HSE06 gives Na2La2SeS3 (space group Cm) (remark: doubtful: it includes the strain energy of another functional's geometry) a mixing energy relative to NaLaSe2 and NaLaS2 in the R-3m structure of 3.467 meV per atom.